reaction SiHCl3* → SiHCl2* + Cl* on Si-terminated MnP-type RhSi(011) (axes b < a < c) precovered with 3.8 PF3 per nm², 1.58 nm² cell by harmonic transition-state theory on r²SCAN+rVV10//rev-vdW-DF2 (remark: the same calculation in rev-vdW-DF2 missed its lab check on clean surfaces' barriers; may be too fast, as any rise to the separated fragments isn't counted) => log10 of the forward rate constant in s⁻¹ at 200 °C -2.5, log10 of the forward rate constant in s⁻¹ at 300 °C 0.0, log10 of the forward rate constant in s⁻¹ at 400 °C 1.8, decadic logarithm of the reactive sticking coefficient at 300 °C in the absence of blocking by the layer -12.4
V_C near the SiO2/4H-SiC(1-100) interface, 3.8 Å into the 4H-SiC from interface 2, at a site bonded to 4 Si by HISS (remark: one site in one model; the same calculation in HSE06 missed its lab check) => trap energy ET − EV for the +2/+1 transition, with EV of 4H-SiC 1.75 eV, trap energy ET − EV for the +1/0 transition, with EV of 4H-SiC 1.92 eV, trap energy ET − EV for the 0/-1 transition, with EV of 4H-SiC 3.07 eV, trap energy ET − EV for the -1/-2 transition, with EV of 4H-SiC 3.13 eV